Formula  Space group  Case  Functional  Result  measured
Nb2O5  #141  gap: G0W0, wavelength: 589, thickness: 500  G₀W₀@r²SCAN  theoretical G0W0 band gap to which the spectrum is shifted 3.05 eV  Nb2O5 (amorphous): band gap = 3.4 eV
Ba2HfSbO6  #160  gap: G0W0, wavelength: 589, thickness: 500  G₀W₀@r²SCAN  theoretical G0W0 band gap to which the spectrum is shifted 3.87 eV  -
Cs2Sn2S5  P-43m  gap: G0W0, wavelength: 589, thickness: 500  G₀W₀@r²SCAN  theoretical G0W0 band gap to which the spectrum is shifted 4.04 eV  -
HfSnS3  #62  gap: G0W0, wavelength: 589, thickness: 500  G₀W₀@r²SCAN  theoretical G0W0 band gap to which the spectrum is shifted 2.22 eV  -
Ba2InO3Cl  #129  -  G₀W₀@r²SCAN  theoretical G0W0 band gap to which the spectrum is shifted 3.89 eV; theoretical electronic energy gap Eg in the G0W0 approximation 3.89 eV  -
Ca2TiSnO6  P21/c  -  G₀W₀@r²SCAN  theoretical G0W0 band gap to which the spectrum is shifted 4.52 eV; theoretical electronic energy gap Eg in the G0W0 approximation 4.52 eV  -
NaAs  #14  gap: G0W0, wavelength: 589, thickness: 100  G₀W₀@r²SCAN  theoretical G0W0 band gap to which the spectrum is shifted 1.42 eV  -
SnMoO3F2  #1  gap: G0W0, wavelength: 589, thickness: 500  G₀W₀@r²SCAN  theoretical G0W0 band gap to which the spectrum is shifted 4.25 eV  -
ScSBr  #59  gap: G0W0, wavelength: 589, thickness: 500  G₀W₀@r²SCAN  theoretical G0W0 band gap to which the spectrum is shifted 3.90 eV  -
cubic CaTa2O6  -  -  G₀W₀@r²SCAN  theoretical G0W0 band gap to which the spectrum is shifted 4.36 eV; theoretical electronic energy gap Eg in the G0W0 approximation 4.36 eV  CaTa2O6 (phase not stated): band gap = 4.0 eV
NaBaSb  P-62m  -  G₀W₀@r²SCAN  theoretical G0W0 band gap to which the spectrum is shifted 1.70 eV; theoretical electronic energy gap Eg in the G0W0 approximation 1.70 eV  -
MgTeCl6  #162  -  G₀W₀@r²SCAN  theoretical G0W0 band gap to which the spectrum is shifted 5.36 eV; theoretical electronic energy gap Eg in the G0W0 approximation 5.36 eV  -
CsTaMoO6  #46  -  G₀W₀@r²SCAN  theoretical G0W0 band gap to which the spectrum is shifted 4.38 eV; theoretical electronic energy gap Eg in the G0W0 approximation 4.38 eV  -
Na2(BF4)(BH4)  #1  gap: G0W0, wavelength: 157, thickness: 500  G₀W₀@r²SCAN  theoretical G0W0 band gap to which the spectrum is shifted 10.73 eV  -
Si2P4O3F2  #4  gap: G0W0, wavelength: 589, thickness: 500  G₀W₀@r²SCAN  theoretical G0W0 band gap to which the spectrum is shifted 2.08 eV  -
Li2Tl2SiO4  #5  gap: G0W0, wavelength: 589, thickness: 500  G₀W₀@r²SCAN  theoretical G0W0 band gap to which the spectrum is shifted 4.55 eV  -